Computed values

## W(CO)6 + bare siloxane-terminated α-quartz SiO2(0001) system, non-dissociative adsorption, θ = 0.70 nm⁻²
r2SCAN+rVV10 results
shortest nonbonded distance from adsorbate O to surface Si: 3.25 Å

## a Ga dangling bond (backed by three N) near the interface of Si3N4 on the polar faces of Al0.25Ga0.75N, 0.6 Å into the Al0.25Ga0.75N from interface 1, the metal face, (0001), of Al0.25Ga0.75N against Si3N4, total charge 0, reaction: among the atoms of Ga• + HF, a step that breaks Al-H and N-H and forms H-H
HSE06 results
remark: one path at one site in one model; a carrier stays in the bands, so the reacting atoms have another charge; not checked against measurements
reaction energy (final less initial state): 0.89 eV

## gaseous InHCl2, name: dichlorohydridoindium
CCSD(T)//ωB97X-D3(BJ) results
remark: not checked against measurements
vertical ionization energy: 11.41 eV
adiabatic ionization energy: 10.62 eV
vertical electron affinity: 0.44 eV
adiabatic electron affinity: 1.70 eV
anion vertical detachment energy: 2.74 eV

## the reaction cyclo[C(CH3)CH2CH2CH2CH2]* → cyclo[C(CH3)CH2CH2CH2CH]* + H* on Al3Sc(111)
non-spin-polarized r2SCAN+rVV10//rev-vdW-DF2 results
remark: the same calculation in rev-vdW-DF2 missed its lab check; these minima needn't be the lowest
forward barrier from the local minimum just before the transition state: 0.557 eV
reverse barrier from the local minimum just after the transition state: 0.690 eV

## gas-phase reaction HfBr4 + H2O → HfBr3(OH) + HBr
transition-state theory on PBE0-D3(BJ) results
remark: not checked against measurements; the barrier from the reactants' complex may be much higher
log10 of the rate per molecule in s⁻¹ under 100 Pa of the co-reactant (200 °C): 1.3
log10 of the rate per molecule in s⁻¹ under 100 Pa of the co-reactant (300 °C): 1.7
log10 of the rate per molecule in s⁻¹ under 100 Pa of the co-reactant (400 °C): 2.0

## monoclinic HfO2 in P21/c, vacancy of Hf, charge -1, spin 1/2, about C1 symmetry, nucleus: Hf with 7 O at 2.02 to 2.26 Å, 3.1 Å from the atom with the most spin
DD-PBE0 on HSE06 geometries results
remark: the state is in doubt
net spin on the atom (in its Voronoi cell): 0.002 electrons

## LiCo6Ge6 in P6/mmm
r2SCAN results
lattice constant a: 5.005 Å
lattice constant c: 7.553 Å
experiment: a = 5.048, c = 7.729 Å (single crystal, X-ray diffraction)

## gaseous SnMe(OH)3, name: trihydroxo(methyl)tin
binary-encounter-Bethe (BEB) theory on Hartree-Fock orbitals with an ωB97M-V threshold results
remark: not checked against measurements
electron-impact ionization rate coefficient (Maxwellian electrons, kT = 2 eV): 1.1e-16 m³/s
electron-impact ionization rate coefficient (Maxwellian electrons, kT = 3 eV): 1.2e-15 m³/s
electron-impact ionization rate coefficient (Maxwellian electrons, kT = 5 eV): 1e-14 m³/s
electron-impact ionization rate coefficient (Maxwellian electrons, kT = 10 eV): 6.3e-14 m³/s

## HNEt2 adsorbed on bare Co(0001), non-dissociative adsorption, θ = 1.19 nm⁻²
rev-vdW-DF2 results
remark: the same calculation in r2SCAN+rVV10 missed its lab check
adsorption energy (negative if bound): -1.11 eV

## Ru(0001), with a quarter layer of O in hcp hollows (2×2), RuO4 adsorbed, 1.01 nm² cell, gas at 10 Pa
transition-state theory on rev-vdW-DF2//r2SCAN+rVV10 results
remark: not checked against measurements; a lower, reacted state exists
log10 of the equilibrium fractional coverage by the intact molecule, ignoring reactions (250 °C): 0.0

## RuAl in No. 221, [1-10] step on the (110) surface, single-height unreconstructed steps separated by 11.9 Å terraces on (4 4 -1), edge termination ranked second in stability by PBEsol at the centre of the chemical potential window, lowest coordination number 7 on Ru, 0.5 Al atoms missing per period with respect to bulk and terraces, evaluated at the Ru site having 13 neighbours out to 3.09 Å
PBEsol results
outward displacement from the bulk site (normal to the vicinal surface): 0.28 Å
mean change in its bond lengths from the bulk: 1.4 %
centre of its occupied d states (relative to the Fermi level): -2.41 eV

## amorphous multicomponent oxide with In, Ga and Zn cations in a mole ratio of 2:1:2, O atom (bonded to 1 In and 3 Zn; 3.14 Å from the defect) at an O vacancy (charge 0; the missing O was bonded to 2 In and 2 Zn; nearest metals Zn at 1.8 Å, In at 1.9 Å, Zn at 2.2 Å, In at 2.5 Å and In at 2.9 Å)
HSE06 on r2SCAN geometries results
remark: such values missed their lab check; a learned potential made the glass; it may ionize in a larger cell
quadrupole coupling C_Q of ¹⁷O: -2.09 MHz